Computed values

crystal	symmetry	theory	result
K6OCl4	R-3c	r2SCAN+rVV10	hole mass (along c) 8.1 m_e
LiAgMnCl6	P-31c	r2SCAN+U	hole mass (in the ab plane) 1.1 m_e; hole mass (along c) 0.80 m_e